Simulation summary

Crystal, System, Functional, Remark, Quadrupole coupling C_Q of ⁷¹Ga [MHz]
"InGaZnO4 (amorphous, low density, 4.75 g/cm³)", "Ga atom (bonded to 4 O; 2.59 Å from the defect) at interstitial H (charge +1; as a hydroxyl; nearest metals Ga at 2.4 Å, Ga at 2.6 Å, Zn at 2.7 Å, Zn at 2.9 Å and In at 3.2 Å)", LAK on r2SCAN geometries, such values missed their lab check; a learned potential made the glass, 14.9